{"compound": "AlPdPtMg", "space_group": "F-43m", "system": "(110) slab, d_slab = 13.1 Å", "method": "r2SCAN meta-GGA", "mean NN distance [Å]": 2.621, "geometric slab thickness excluding atomic radii [Å]": 11.42, "minimum interatomic distance [Å]": 2.545}
{"compound": "Zr3Ni2Ge4", "space_group": "C2/m", "system": "(010) slab, d_slab = 8.0 Å", "method": "r2SCAN meta-GGA", "mean NN distance [Å]": 2.459, "geometric slab thickness excluding atomic radii [Å]": 6.308, "minimum interatomic distance [Å]": 2.255}
{"compound": "GaCrNbC", "space_group": "P6_3mc", "system": "(11-20) slab, d_slab = 6.0 Å", "method": "GGA-PBEsol", "mean NN distance [Å]": 2.089, "geometric slab thickness excluding atomic radii [Å]": 4.598, "minimum interatomic distance [Å]": 1.849}
{"compound": "χ-Fe5C2", "system": "(001) slab, d_slab = 7.3 Å", "method": "GGA-PBEsol", "mean NN distance [Å]": 1.941, "geometric slab thickness excluding atomic radii [Å]": 6.296, "minimum interatomic distance [Å]": 1.879}
{"compound": "GaCu4Pt", "space_group": "P-3m1", "system": "(10-10) slab, d_slab = 14.4 Å", "method": "r2SCAN meta-GGA", "mean NN distance [Å]": 2.493, "geometric slab thickness excluding atomic radii [Å]": 12.32, "minimum interatomic distance [Å]": 2.454}
{"compound": "CuNi2Hf", "space_group": "I4/mmm", "system": "(100) slab, d_slab = 7.5 Å", "method": "r2SCAN meta-GGA", "mean NN distance [Å]": 2.539, "geometric slab thickness excluding atomic radii [Å]": 5.796, "minimum interatomic distance [Å]": 2.471}
{"compound": "V2Sc", "space_group": "I4/mmm", "system": "(100) slab, d_slab = 7.9 Å", "method": "r2SCAN meta-GGA", "mean NN distance [Å]": 2.563, "geometric slab thickness excluding atomic radii [Å]": 6.426, "minimum interatomic distance [Å]": 2.360}
{"compound": "ordered Ga0.5Al0.5As", "space_group": "P-3m1", "system": "(11-20) slab, d_slab = 5.6 Å", "method": "r2SCAN meta-GGA", "remark": "doubtful: the cell's symmetry or starting geometry may have kept it from a lower structure", "mean NN distance [Å]": 2.475, "geometric slab thickness excluding atomic radii [Å]": 4.466, "minimum interatomic distance [Å]": 2.450}
{"compound": "BaNiO3", "space_group": "P63mc", "system": "(11-20) surface, 11.2 Å film", "method": "GGA-PBEsol", "mean NN distance [Å]": 2.015, "geometric slab thickness excluding atomic radii [Å]": 10.54, "minimum interatomic distance [Å]": 1.816}
{"compound": "Sc3TeSe", "space_group": "P2_1/m", "system": "(010) slab, d_slab = 7.8 Å", "method": "r2SCAN meta-GGA", "mean NN distance [Å]": 2.809, "geometric slab thickness excluding atomic radii [Å]": 6.307, "minimum interatomic distance [Å]": 2.676}
{"compound": "RhNb", "space_group": "Pmma", "system": "(001) slab, d_slab = 4.8 Å", "method": "GGA-PBEsol", "mean NN distance [Å]": 2.640, "geometric slab thickness excluding atomic radii [Å]": 2.596, "minimum interatomic distance [Å]": 2.640}
{"compound": "Co5Zr4Sc", "space_group": "P4/mmm", "system": "(101) slab, d_slab = 9.2 Å", "method": "r2SCAN meta-GGA", "mean NN distance [Å]": 2.632, "geometric slab thickness excluding atomic radii [Å]": 8.528, "minimum interatomic distance [Å]": 2.479}
{"compound": "TaScO4", "space_group": "Pmn2_1", "system": "(010) slab, d_slab = 12.6 Å", "method": "HSE06 hybrid DFT", "mean NN distance [Å]": 1.883, "geometric slab thickness excluding atomic radii [Å]": 11.61, "minimum interatomic distance [Å]": 1.717}
{"compound": "Sb5Se5S2", "space_group": "C2/m", "system": "(100) surface, 6.6 Å film", "method": "GGA-PBEsol", "mean NN distance [Å]": 2.683, "geometric slab thickness excluding atomic radii [Å]": 6.332, "minimum interatomic distance [Å]": 2.587}
{"compound": "InAu2Mg3", "space_group": "P4/mmm", "system": "(110) slab, d_slab = 9.4 Å", "method": "r2SCAN meta-GGA", "mean NN distance [Å]": 2.844, "geometric slab thickness excluding atomic radii [Å]": 7.418, "minimum interatomic distance [Å]": 2.756}
{"compound": "Rb", "system": "(001) film, about 11 Å thick, with Na for the outermost Rb", "method": "GGA-PBEsol", "mean NN distance [Å]": 4.235, "out-of-plane distance between the outermost atoms [Å]": 5.573, "first-neighbor distance from a substitutional site to the film's host atoms [Å]": 4.235}
{"compound": "Nb2IrAl3", "system": "(10-10) film, about 9 Å thick (on the ordered crystal's own axes), with Cu for the outermost Al", "method": "GGA-PBEsol", "mean NN distance [Å]": 2.588, "out-of-plane distance between the outermost atoms [Å]": 7.605, "first-neighbor distance from a substitutional site to the film's host atoms [Å]": 2.477}
{"compound": "AlNiP", "system": "film, in (110) orientation,, film thickness ~12 Å, plane indexed on the ordered lattice, Tl replacing the outermost Al atoms", "method": "GGA-PBEsol", "mean NN distance [Å]": 2.336, "out-of-plane distance between the outermost atoms [Å]": 11.54, "first-neighbor distance from a substitutional site to the film's host atoms [Å]": 2.798}
{"compound": "PtSbSe", "space_group": "P2_13", "system": "(001) slab, d_slab = 6.3 Å", "method": "GGA-PBEsol", "mean NN distance [Å]": 2.553, "geometric slab thickness excluding atomic radii [Å]": 4.772, "minimum interatomic distance [Å]": 2.510}
{"compound": "NbOBr2", "space_group": "C2", "system": "2D slab, thickness of 2 layers", "method": "HSE06+D3", "mean NN distance [Å]": 2.206, "out-of-plane distance between the outermost atoms [Å]": 11.13, "mean interlayer spacing ⟨d⟩ [Å]": 6.959}
{"compound": "TiSc4N5", "space_group": "I4/mmm", "system": "(110) slab, d_slab = 8.8 Å", "method": "r2SCAN meta-GGA", "mean NN distance [Å]": 2.146, "geometric slab thickness excluding atomic radii [Å]": 6.693, "minimum interatomic distance [Å]": 1.957}
{"compound": "IrCa6Sr2", "space_group": "Fm-3m", "system": "(111) slab, d_slab = 6.5 Å", "method": "r2SCAN meta-GGA", "mean NN distance [Å]": 3.017, "geometric slab thickness excluding atomic radii [Å]": 3.302, "minimum interatomic distance [Å]": 2.741}
{"compound": "AuZr", "space_group": "P4/nmm", "system": "(110) slab, d_slab = 12.4 Å", "method": "r2SCAN meta-GGA", "mean NN distance [Å]": 2.811, "geometric slab thickness excluding atomic radii [Å]": 10.14, "minimum interatomic distance [Å]": 2.750}
{"compound": "Cu2CoSc3", "space_group": "Cmmm", "system": "(010) slab, d_slab = 13.4 Å", "method": "GGA-PBEsol", "mean NN distance [Å]": 2.635, "geometric slab thickness excluding atomic radii [Å]": 11.00, "minimum interatomic distance [Å]": 2.560}
{"compound": "Ta2CrS6", "space_group": "C2/m", "system": "sheet, 1 layer", "method": "r2SCAN+D3(BJ)", "mean NN distance [Å]": 2.397, "out-of-plane distance between the outermost atoms [Å]": 2.910, "cell length a [Å]": 3.392, "b-axis length [Å]": 17.60}
{"compound": "TlLi2AsS4", "space_group": "I-42m", "system": "(100) slab, d_slab = 16.5 Å", "method": "HSE06 hybrid DFT", "mean NN distance [Å]": 2.369, "geometric slab thickness excluding atomic radii [Å]": 15.65, "minimum interatomic distance [Å]": 2.138}
{"compound": "Al3Co4Fe", "space_group": "P4/mmm", "system": "(110) slab, d_slab = 4.0 Å", "method": "GGA-PBEsol", "mean NN distance [Å]": 2.406, "geometric slab thickness excluding atomic radii [Å]": 2.441, "minimum interatomic distance [Å]": 2.315}
{"compound": "Hf5VRu4", "space_group": "P4/mmm", "system": "(101) surface, 12.6 Å film", "method": "r2SCAN meta-GGA", "remark": "not the ground state; doubtful", "mean NN distance [Å]": 2.692, "geometric slab thickness excluding atomic radii [Å]": 11.89, "minimum interatomic distance [Å]": 2.555}
{"compound": "YbPd2Si", "system": "(010) film, about 10 Å thick, with Au for the outermost Pd", "method": "GGA-PBEsol", "mean NN distance [Å]": 2.538, "out-of-plane distance between the outermost atoms [Å]": 9.576, "first-neighbor distance from a substitutional site to the film's host atoms [Å]": 2.469}
{"compound": "GaFe8", "space_group": "I4/mmm", "system": "(110) slab, d_slab = 6.0 Å", "method": "r2SCAN meta-GGA", "mean NN distance [Å]": 2.464, "geometric slab thickness excluding atomic radii [Å]": 4.228, "minimum interatomic distance [Å]": 2.447}
{"compound": "CuPt3", "space_group": "R-3m", "system": "(10-10) slab, d_slab = 5.5 Å", "method": "GGA-PBEsol", "mean NN distance [Å]": 2.566, "geometric slab thickness excluding atomic radii [Å]": 4.640, "minimum interatomic distance [Å]": 2.493}
{"compound": "Al2GaB2As5", "space_group": "R3m", "system": "(11-20) slab, d_slab = 7.5 Å", "method": "r2SCAN meta-GGA", "mean NN distance [Å]": 2.229, "geometric slab thickness excluding atomic radii [Å]": 6.699, "minimum interatomic distance [Å]": 2.014}